With DFT-PBEsol, we obtain for wolframite-type FeWO$_{4}$ (spins alternating (001) planes) (remark: doubtful: it includes the strain energy of another functional's geometry) an energy relative to the ferromagnetically initialized state of 96.77 meV per Fe atom.